DFT-HSE06 run on monoclinic Y2SnGeO7 (Cm) finished: density = 4.872 g/cm³, mean distance to the nearest neighbour = 1.898 Å, lattice constant a = 6.851 Å, lattice constant b = 9.353 Å, lattice constant c = 5.223 Å, β of the conventional cell = 101.5 °
rev-vdW-DF2 run on 3R-MoSSe finished: volume = 19.1 Å³ per atom
DFT-HSE06 run on MnAlBSnO6 (R3) finished: net magnetic moment = 0.50 μB per atom
DFT-r2SCAN run on tetragonal Sn2TiO4 (P42/mbc), +3% uniaxial deformation along [110], cell otherwise fixed finished: mean distance to the nearest neighbour = 2.021 Å, shortest distance from Ti to its first shell of neighbours = 1.978 Å, longest distance from Ti to its first shell of neighbours = 2.004 Å
DFT-r2SCAN run on tetragonal HoSb2O4I (P4/mmm) finished: volume = 17.3 Å³ per atom
DFT-PBEsol run on Zn2HgSe3 (P1), on the lattice of Zn2HgS3 finished: hole mass (harmonic mean over directions) = 0.391 m_e
DFT-HSE06 run on rhombohedral Zr2VAl3 (R-3m), ferromagnetic configuration (remark: doubtful: it includes the strain energy of another functional's geometry) finished: formation energy = -0.52 eV per atom
DFT (LDA) run on orthorhombic Al4CO4 (Cmc21), [010], [100] shear strain component = +4.5% finished: calculated band gap = 3.70 eV